First-principles data

A vacancy on the S sublattice in sodium erbium sulfide (NaErS2) (R-3m) was studied in DD-RSH-CAM (remark: further charges may be stable; 4f levels left out), where its transition level above valence band (+2/+1) equals 2.48 eV, its transition level below conduction band (+2/+1) equals 1.46 eV, its transition level above valence band (+1/0) equals 3.24 eV and its transition level below conduction band (+1/0) equals 0.70 eV. Within r2SCAN+rVV10 with HSE06 band edges, W at the B position in h-boron nitride is found to have a unpaired electrons (charge +2) of 1, a unpaired electrons (charge +1) of 2, a unpaired electrons (charge 0) of 1, a unpaired electrons (charge -1) of 0.00 and a unpaired electrons (charge -2) of 1. Within r²SCAN, a disordered solid solution of Cu2ZnSi0.75Ge0.25S4 (Pmn21) is found to have a mean nearest neighbour distances (Si–S) of 2.15 Å and a mean nearest neighbour distances (Ge–S) of 2.24 Å. As at the Si position in moganite (silicon dioxide) (at (0.17, 0.25, 0.15), Wyckoff 8f, defect E_form minimized over allowed chemical potentials) was studied in r2SCAN with HSE06 band edges, where its formation energy with Fermi level at valence band top (charge +1) equals -2.27 eV, its formation energy with Fermi level at valence band top (charge 0) equals 1.96 eV and its formation energy with Fermi level at valence band top (charge -1) equals 6.49 eV.